DFT results

hydroxylated α-cristobalite SiO₂(101) with 4.9 single silanols per nm², reaction B-O-H* + HfCl4 → B-O-HfCl3* + HCl (next cycle's ligand exchange; following O-H* + BCl3 → O-BCl2* + HCl and then O-BCl2* + H2O → O-BCl(OH)* + HCl and then O-BCl(OH)* + H2O → O-B(OH)2* + HCl; the grafted B is bonded to one O of the surface), slab model with a 1.63 nm² lateral cell | r2SCAN+rVV10 (remark: this method missed its lab check on barriers) | activation energy with respect to the adsorbed reactant 0.70 eV | E_TS − E(separated reactants) -0.41 eV | reverse barrier height with respect to the products in their adsorbed state 0.27 eV | max(E_j − E_i) over all states i and later states j of the reaction path, including the desorbed state 1.02 eV
2×1-reconstructed Si(100) with OH and H sharing each dimer and no alternation of the OH side along the row, reaction O-H* + O-AlCl2* → (O)2AlCl* + HCl (later ligand exchange; following O-H* + AlCl3 → O-AlCl2* + HCl; the grafted Al is bonded to one O and one OH of the surface), slab model with a 1.18 nm² lateral cell | HSE06-D3(BJ)//r2SCAN+rVV10 (remark: r2SCAN+rVV10 missed its lab check on barriers) | E_act 1.10 eV | reverse barrier height with respect to the products in their adsorbed state 0.09 eV | max(E_j − E_i) over all states i and later states j of the reaction path, including the desorbed state 1.61 eV